DFT results

[a mean-field microkinetic model on rev-vdW-DF2 (worse than guessing on published processes)] thermally driven ALD of ruthenium on the (0001) face of Ru by successive exposures to Cp2Ru, O2 and H2, doses: 10 Pa for 2 s then 100 Pa for 10 s then 100 Pa for 10 s, with 5 s purges (remark: this model missed its lab check; the model has no sink for the precursor's carbon, so any that stays limits growth; no growth of Ru, with solid C favoured; that may be false, as this functional puts deposition too far uphill): net Ru growth per cycle (200 °C) = 0.00 atoms/nm²